Simulation summary

- triclinic AgZn3InS5 in P1, Mg incorporated on the Zn sublattice (Mg_Zn) (site 1 of 6), 1 in 12: hybrid DFT (HSE06) computed widest gap near the Fermi level 2.455 eV, computed gap between filled and empty levels 2.455 eV
- Pd12Sn3Bi in P4/mmm, neutral Bi-on-Sn antisite (site 1 of 2), 32-atom cell, from the pure elements: r2SCAN+D3(BJ)-ATM formation energy 1.2 eV
- tetragonal MnFe9Co2 in P4/mmm, neutral Mn on the Fe site (Mn_Fe) (site 4 of 4), 24-atom cell, from the pure elements: DFT (PBEsol) formation energy 0.2 eV
- tetragonal BaZn2Si2 in I4/mmm, (100) slab, 8.9 Å film: DFT (r2SCAN) work function 3.1 eV
- CaFeTaO5 in C2/c: DFT-LDA largest spin moment on one atom 3.703 μB
- hexagonal SrCaNI in P-6m2, neutral missing N atom (v_N), 32-atom cell: hybrid DFT (HSE06) (remark: doubtful) computed widest gap near the Fermi level 1.159 eV, net spin moment of the cell 0.500 μB, largest spin moment on one atom 0.026 μB
- V4Nb2MoWTe16 in Amm2: hybrid DFT (HSE06) (remark: doubtful: it includes the strain energy of another functional's geometry) energy of mixing from V2NbMoTe8 and V2NbWTe8 in the Pmm2 structure 3.862 meV/atom
- triclinic Ba5Sr4Ca4 in P-1, neutral missing Ba atom (v_Ba) (site 1 of 3), 26-atom cell: r2SCAN+D4 density of states within about 0.4 eV of the Fermi level 1.428 states/eV per atom
- tetragonal Pt3Ni4Al7 in P4/mmm: MACE-MPA-0 (machine-learned potential) shear modulus (Hill average) 49.75 GPa, Young's modulus (Hill average) 137.0 GPa, elastic constant C11 223.2 GPa, elastic constant C12 157.7 GPa, elastic constant C13 177.7 GPa, elastic constant C33 201.8 GPa
- IrFe3Ru5 in Imm2: hybrid DFT (HSE06) density of states within about 0.4 eV of the Fermi level 0.727 states/eV per atom, spin polarisation near the Fermi level -19.05 %, largest spin moment on one atom 3.237 μB
- Sc4TiAs5, (100)-cut slab, about 8 Å thick ({310} on the underlying cubic axes): DFT (PBEsol) lattice constant a 5.350 Å, lattice constant b 8.446 Å, mean distance to the nearest neighbour 2.573 Å, height between the outermost atoms 7.964 Å
- tetragonal MgTiTa in P4/nmm, Al incorporated on the Mg sublattice (Al_Mg), 12.5% Al: DFT (r2SCAN) lattice constant a 3.293 Å, lattice constant c 10.44 Å, mean distance from the doped site to its 13 nearest neighbours 3.093 Å, change in volume per atom -1.762 %
- tetragonal ZrTiSi2Se2 in P4mm, neutral missing Ti atom (v_Ti), 48-atom cell: DFT (PBEsol) computed gap between filled and empty levels 0.000 eV
- rhombohedral Rb4PtAs2 in R-3m, (11-20) slab, 5.8 Å film: hybrid DFT (HSE06) density of states within about 0.2 eV of the Fermi level 0.625 states/eV per atom
- rhombohedral Zr6BI12 in R-3, Pb incorporated on the Zr sublattice (Pb_Zr), 1 in 12: BEEF-vdW (remark: doubtful: the average over energy may be far from the value at the Fermi level itself, and can even change the other way) density of states within about 0.4 eV of the Fermi level 0.140 states/eV per atom
- SnBiSe3 in P21/m, (010) surface, 4.0 Å film: WC (remark: doubtful: the gap is so narrow that the bands may be crossed or inverted) computed band gap 0.1 eV